Computed values

Crystal	System	Functional	Remark	Dissociation energy D_0 [eV]
the gas-phase dissociation BiF3⁻ → BiF2⁻ + F	-	ωB97M-V//ωB97X-D3(BJ)	not checked against measurements; a ground state's spin is unsure	4.17
gas-phase dissociation SeHMe⁺ → SeH⁺ + CH3	-	ωB97M-V//ωB97X-D3(BJ)	not checked against measurements	3.51
unimolecular decomposition ReO3Cl⁻ → O⁻ + ReO2Cl in vacuum	-	ωB97M-V//ωB97X-D3(BJ)	not checked against measurements	6.28
SiH2(OSiH3)⁺ + H dissociation pathway of isolated (SiH3)2O⁺	-	ωB97M-V//ωB97X-D3(BJ)	not checked against measurements	0.30
gas-phase dissociation RuMe4⁻ → RuMe3⁻ + CH3	-	ωB97M-V//ωB97X-D3(BJ)	not checked against measurements	2.10
gas-phase dissociation InCl3(NHMe2)⁻ → InCl2(NHMe2) + Cl⁻	-	ωB97M-V//ωB97X-D3(BJ)	not checked against measurements	1.89
gas-phase cleavage of MoO2(OH)2⁺ into MoO2(OH) and OH with charge retention on OH	-	ωB97M-V//ωB97X-D3(BJ)	not checked against measurements	6.67
gas-phase dissociation SnMeCl2⁺ → SnCl2⁺ + CH3	-	ωB97M-V//ωB97X-D3(BJ)	not checked against measurements	3.13
fragmentation pathway [GaH2Cl]⁺ → GaH2 + [Cl]⁺ (gas phase)	-	ωB97M-V//ωB97X-D3(BJ)	not checked against measurements	6.86
unimolecular decomposition TaF3Cl⁻ → Cl⁻ + TaF3 in vacuum	-	ωB97M-V//ωB97X-D3(BJ)	not checked against measurements	2.49
the gas-phase dissociation PbMe4⁻ → PbMe3 + CH3⁻	-	ωB97M-V//ωB97X-D3(BJ)	not checked against measurements; the ion is at best metastable	2.02
gas-phase dissociation Rh(acac)3⁻ → Rh(acac)2 + acac⁻	acac: acetylacetonato	ωB97M-V//ωB97X-D3(BJ)	not checked against measurements	0.89
the gas-phase dissociation SeO⁻ → Se + O⁻	-	ωB97M-V//ωB97X-D3(BJ)	not checked against measurements	4.25
the gas-phase dissociation ZrF4(NHMe2)⁺ (in loosely held pieces) → ZrF4 + HNMe2⁺	-	ωB97M-V//ωB97X-D3(BJ)	not checked against measurements	0.42
gas-phase dissociation Hf(NH2)(NMe2)⁺ → Hf(NH2)⁺ + NMe2	-	ωB97M-V//ωB97X-D3(BJ)	not checked against measurements; spin-contaminated	4.01
the gas-phase dissociation ZnEt(NMe2)⁺ → ZnEt + NMe2⁺	-	ωB97M-V//ωB97X-D3(BJ)	not checked against measurements; unsure, as CCSD(T) disagrees; a structure keeps a stray imaginary mode; a ground state's spin is unsure; the ion is taken intact, though it has a lower isomer	4.44
the gas-phase dissociation MoF2(NH2)⁻ → MoF2⁻ + NH2	-	ωB97M-V//ωB97X-D3(BJ)	not checked against measurements; a ground state's spin is unsure	3.23
gas-phase dissociation TeCl(OEt)⁺ → TeCl + OEt⁺ (rearranged)	-	ωB97M-V//ωB97X-D3(BJ)	not checked against measurements	0.18
fragmentation pathway [AlH2(SiH3)]⁺ → AlH(SiH3) + [H]⁺ (gas phase)	-	ωB97M-V//ωB97X-D3(BJ)	not checked against measurements	8.07
gas-phase dissociation InBr3(SMe2)⁺ (in loosely held pieces) → InBr2(SMe2)⁺ + Br	-	ωB97M-V//ωB97X-D3(BJ)	not checked against measurements; DFT may falsely share the charge between the ion's pieces	0.95
gas-phase dissociation MoCl(OEt)⁺ → Mo(OEt)⁺ + Cl	-	ωB97M-V//ωB97X-D3(BJ)	not checked against measurements	4.04
gas-phase dissociation NbF4(NHMe)⁻ → NbF4⁻ + NHMe	-	ωB97M-V//ωB97X-D3(BJ)	not checked against measurements	3.26
gas-phase dissociation BCl3(NMe3)⁻ (in loosely held pieces) → BCl2(NMe3) + Cl⁻	-	ωB97M-V//ωB97X-D3(BJ)	not checked against measurements; the ion is at best metastable; a dipole-bound anion wouldn't show in this basis	0.78
gas-phase dissociation Si(tBu)Cl3⁺ → SiCl3⁺ + tBu	-	ωB97M-V//ωB97X-D3(BJ)	not checked against measurements	2.03